Computed values

HSE predicts that a silicon dangling bond with C_2O back-bonds near the interface of a SiO₂ layer on 3C-SiC(001) (0.8 Å into the 3C-SiC from interface 2) (remark: one site in one model; one charge is only metastable; this method failed its lab check) has a transition level above valence band of 3C-SiC (0/-1) of 2.94 eV.